Computed values

Crystal  Symmetry  Method  Cs 5p PDOS per atom integrated over occupied states  Centroid of the occupied Cs 5p PDOS (E_VBM = 0) [eV]  Hg 5d PDOS per atom integrated over occupied states  Centroid of the occupied Hg 5d PDOS (E_VBM = 0) [eV]  Se 4p PDOS per atom integrated over occupied states  Centroid of the occupied Se 4p PDOS (E_VBM = 0) [eV]
Cs2HgSe2  Pbam, No. 55  r²SCAN+rVV10  6.0  -7.99  9.9  -6.59  5.1  -0.96